{"compound": "amorphous SiO₂ with a surface Si-CH₃ density of 4.1 nm⁻²", "system": "C atom (in a molecule with no bond to the surface; bonded to 3 F and C) of intact adsorbed CF3COOH, adsorbate coverage of 0.69 per nm²", "method": "PBEsol ΔSCF on r2SCAN+rVV10 geometries", "remark": "its lab check passed, but had no case like this; one small patch, and a learned potential made the glass", "C 1s core ionization energy (relative to the vacuum level of the surface with no adsorbate, calibrated using one experimental peak) [eV]": 297.53}
{"compound": "clean Ru(0001) surface", "system": "C atom (bonded to 3 F and C; C-F 1.33 to 1.37 Å, C-C 1.50 Å) of intact adsorbed hexafluoroacetylacetone (enol), adsorbate coverage of 0.99 per nm²", "method": "r2SCAN ΔSCF on r2SCAN+rVV10 geometries", "remark": "its lab check passed, but had no case like this", "C 1s core-electron binding energy (CEBE) from EF on a scale anchored to one measured line [eV]": 291.65}